r2SCAN on r2SCAN+rVV10 geometries run on amorphous Al2O3 with 7.2 F atoms/nm², As atom (bonded to 3 H, and to Al of the surface) of intact adsorbed AsH3, adsorbate coverage of 0.90 per nm² (remark: one small patch, and a learned potential made the glass; the surface is metastable, as it has a lower form) finished: As Bader charge (ground state) = 0.62 e, As Bader charge (core-hole state, incl. hole charge) = 0.48 e, Bader electrons gained by the adsorbate upon core-hole creation (overestimates the charge transfer) = 0.12
rev-vdW-DF2 on r2SCAN+rVV10 geometries run on amorphous Al2SiO5, reaction Si-O + HCl → Si-Cl + H-O of one molecule with one Si-O bond, at one 1.57 Å bond picked for a low transition state, with the attacked Si bonded to 4 O, and the leaving O to 1 Si and 1 Al at an angle of 134° to the bond (remark: barely checked against measurements; a learned potential made the glass; other bonds change too; probably about 0.2 eV too low, to judge by coupled cluster on molecules; the search is unsure in glasses with a metal; the attacked bond doesn't fully break) finished: activation energy E_a from the lowest-energy pre-reaction state at the bond = 0.60 eV